First-principles data

the Pd_3 cluster on a 1T-SnS2 monolayer (most stable 3D or vertical isomer) was studied in r²SCAN+rVV10, where its min. d(Pd–Pd), intracluster equals 2.54 Å, its shortest distance to a surface S atom equals 2.21 Å, its Bader charge transfer from the cluster to the support (positive when the cluster loses electrons) equals 0.18 e, its sum of the Hirshfeld spin moments of the cluster atoms equals 1.9 Bohr magnetons and its cluster adhesion energy referenced to the unrelaxed gas-phase cluster in its supported shape (positive means bound) equals 2.78 eV.

an additional tin atom in the amorphous Ta2O5 matrix (q = +3, EF = Eg/2 above the VBM, average of the lowest-energy sites of all cells) was studied in PBEsol on r²SCAN geometries (remark: not checked against measurements; a learned potential made the glass; the glass settled further in some cells), where its formation energy in the Sn-rich limit (bulk Sn reference) equals -0.24 eV and its solution energy relative to a free Sn atom equals -3.80 eV.

the aqueous cleavage of the In-N bond of InF2(H2O)-NHIn(OH)2(H2O) (a cluster model of InN) by OH⁻ (3 further explicit waters, etchant at 1 mol/L, hydrolysis) was studied in ωB97M-V/SMD//B3LYP-D4 (remark: this method missed its lab check; the metal has fewer neighbors than in many solids, so may react far more easily than its film; the metal may hold too few waters; ωB97M-V's barriers on metals are below measured ones; forms with a further bridge, which can be much lower, were left out), where its gas-phase electronic energy component of the Gibbs free energy of activation at 25 °C equals 65.0 kJ/mol, its contribution of implicit solvation to the free energy of activation at 25 °C equals -2.5 kJ/mol, its ZPE correction to the activation free energy at 25 °C equals -2.6 kJ/mol, its thermal enthalpy contribution to ΔG‡ at 25 °C equals -2.3 kJ/mol and its entropic contribution (−TΔS‡) to the Gibbs free energy of activation at 25 °C equals 5.4 kJ/mol.

a single Ru adatom supported on a MoTe2 monolayer sheet was studied in r²SCAN+rVV10 (remark: this method missed its lab check on barriers; the adatom is metastable, as it's lower once it enters or rearranges the surface), where its Ed (hopping, easiest direction) equals 0.887 eV.

The reaction O-InEt2* + H2O → O-InEt(OH)* + C2H6 (co-reactant's ligand exchange; following O-H* + InEt3 → O-InEt2* + C2H6; the grafted In is bonded to one O and one OH of the surface) on rutile SnO2(110), hydroxylated with 4.7 terminal OH/nm² and 4.7 bridging OH/nm² (cell cross-section 1.29 nm² parallel to the surface) was studied in RPBE//r²SCAN+rVV10 (remark: not checked against measurements; sensitive to the slab's thickness), where its adsorption energy of the reactant before it reacts (negative values mean binding) equals -0.38 eV, its energy change on going from the separated reactants to the separated products equals -1.12 eV, its pre-desorption reaction energy, from separated reactants to adsorbed products equals -0.90 eV and its energy of desorption of the gaseous product equals -0.22 eV.

Within B2GP-PLYP-D3(BJ)//ωB97X-D3(BJ), gaseous YEt2(NH2) (name: amidodiethylyttrium) (remark: not checked against measurements) is found to have an ionization energy without geometry relaxation of 7.64 eV, an adiabatic IE with rearrangement upon ionization of 6.95 eV, an electron affinity (adiabatic, anion rearranged) of 0.41 eV and an anion vertical detachment energy (after anion rearrangement) of 0.76 eV.

Within r²SCAN+rVV10, the reaction Ti-O + H2 → Ti-H + H-O of one molecule with one Ti-O bond in SrTiO3 glass (at one 1.99 Å bond picked as typical, with the attacked Ti bonded to 5 O, and the leaving O to 2 Ti and 2 Sr at angles of 86°, 97° and 101° to the bond, before the molecule comes) (remark: a learned potential made the glass) is found to have a QTAIM charge of the attacked Ti center of 2.22 e and an atoms-in-molecules (AIM) net charge of the leaving oxygen of -1.30 e.

The reaction Nb-O + CH3OH → Nb-OCH3 + H-O of one molecule with one Nb-O bond in amorphous Nb2O5 (at one 2.05 Å bond picked for a low transition state, with the attacked Nb bonded to 6 O, and the leaving O to 2 Nb at an angle of 135° to the bond) was studied in transition-state theory on r²SCAN+rVV10 (remark: not checked against measurements; a learned potential made the glass; the search is unsure in glasses with a metal; the attacked bond doesn't fully break; no tunnelling or back reaction), where its log₁₀ of the elementary-step rate constant in s⁻¹ once the molecule has reached the bond, at 400 °C equals 5.7, its lg r at 400 °C (reaction frequency r per bond in s⁻¹, gas uptake equilibrated at 1 bar) equals 2.4, its log₁₀ of the elementary-step rate constant in s⁻¹ once the molecule has reached the bond, at 900 °C equals 8.8 and its lg r at 900 °C (reaction frequency r per bond in s⁻¹, gas uptake equilibrated at 1 bar) equals 3.0.

Within DFT (r2SCAN), a single Cl-for-O substitution in a low-density model of amorphous InGaZnO4 at 5.53 g/cm³ (at the oxygen site with four indium nearest neighbours at 2.14, 2.18, 2.25 and 2.26 Å prior to defect formation) (remark: a learned potential made the glass; not checked against measurements; one site in one model; one of its charges may have a lower form; the ion has left its site, so it's more like an interstitial near a neutral vacancy; in a larger cell the conduction band may take its electrons) is found to have a (+1/-1) thermodynamic transition level below the conduction band edge of -0.72 eV.

Within r²SCAN ΔSCF, an N atom (bonded to 1 Hf at 2.15 Å and 4 Ta at 2.26 to 2.32 Å; 2.7 Å from the defect's centre; 1.0 Å outside the electrode's outer plane) at interstitial H (1.8 Å into the monoclinic HfO2(001) from the electrode's outer plane) in a stack of monoclinic-phase HfO2(001) capacitor with TaN(001) electrodes (remark: atoms' shifts narrowly missed their lab check; one small model of the interface; the stack has a lower, rebuilt form) is found to have a N 1s BE (vs. EF, calibrated to one measured line) of 397.46 eV and a N 1s core-electron binding energy (CEBE) minus its mean inside the electrode without the defect of -0.25 eV.

Within r²SCAN+rVV10, an O atom (in C4H10AlO; bonded to C and Al, and to W of the surface) of the adsorbed product of the step AlMe2(OiPr) → AlMe(OiPr)* + Me* on bare W(110) (coverage 0.88 per nm²) (remark: the product may have lower forms) is found to have an O-C bond distance of 1.44 Å, an O-Al bond distance of 1.82 Å, an adsorbate–surface O–W bond length of 2.11 Å and a height along the surface normal, measured from the adsorbate-free slab's topmost heavy atom of 2.2 Å.

the reaction Hf(CH3O)(MeCp)2(CH3)* → Hf(CH3O)(MeCp)(CH3)* + (MeCp)* on Hf/N-terminated HfN(100) was studied in r²SCAN+rVV10//rev-vdW-DF2 (remark: this method puts whole depositions too far uphill), where its reaction energy with each species adsorbed separately equals -0.96 eV.